Computed values

Zn2Rh3Zr in P-3m1, (10-10) face, 11.3-Å-thick slab by DFT-HSE06 → calculated E_g 0.00 eV
CuIrTi4, (110) thin film, t ≈ 8 Å, outermost Cu atoms replaced with Li by HISS → calculated E_g 0.00 eV
VZrSe4 in P2/m by HISS → calculated E_g 0.00 eV
CsSbF4 in C2, (100) surface, 7.5 Å film by mBEEF → calculated E_g 4.81 eV
AgCu2Al in Pmmn by HSEsol → calculated E_g 0.00 eV
NbTa2 in P-3m1 by DFT-HSE06 → calculated E_g 0.00 eV
Ga2Sr3O6 in I4/mmm by DFT-HSE06 → calculated E_g 2.83 eV
LaIrAl in P-62m by DFT-r2SCAN → calculated E_g 0.00 eV
CePtIn in P-62m, (10-10) surface, 6.5 Å film by DFT-r2SCAN → calculated E_g 0.00 eV [experiment: bulk CePtIn (P-62m): band gap 0 eV (a metal, no gap)]
Sn6Te4S5 in P1 by DFT (LDA) → calculated E_g 0.00 eV
Al5ScN6 in P31m by GW (G0W0 from r²SCAN) → calculated E_g 5.58 eV
Co3Hf2Ge, (10-10) thin film, thickness: approx. 9 Å, indexing: ordered cell, substitution: Ni for outermost Co by HISS → calculated E_g 0.00 eV